| formula | symmetry | theory | computed band gap [eV] |
|---|---|---|---|
| Li15Lu16AuO32 | P1, no. 1 | HSE06 hybrid DFT | 4.44 |